Computed values

With BLYP, we obtain for monoclinic Cd4HgS3Te2 (010) (Cm, no. 8) (6.5-Å-thick slab) (remark: doubtful: it includes the strain energy of another functional's geometry) a γ_surf of 0.25 J/m^2.